Simulation summary

Crystal & Space group & Functional & Surface energy γ [J/m2] \\
\hline
trigonal Mg₃Sb₂(10-12) surface & - & r2SCAN & 0.4 \\
Fe₃Al₂Ge(20-23) surface & #194 & r2SCAN & 1.6 \\